Simulation summary

## La₃Sn₄ intermetallic (Cmcm), (010) face
RPBE results
adsorption energy of O by RPBE: -1.724 eV